DFT results

Task: estimate the rev-vdW-DF2 result for the step in which surface-bound Al(N(CH3)2)2 and RuF5 react to leave Al(N(CH3)2)2F and RuF4 bound to the (110) face of RuAl terminated by aluminum and ruthenium (remark: a lower path, on which other bonds change too, may exist).
Answer: d(Ru–F) at the transition state for the bond being cleaved 2.01 angstrom, Al-F bond length in the transition state (forming bond) 2.98 angstrom, magnitude of the TS imaginary frequency with the slab atoms held fixed 121 cm^-1, Bader charge on the adsorbate in the transition state (net) -2.16 e and zero-point energy correction to the forward activation energy 0.08 eV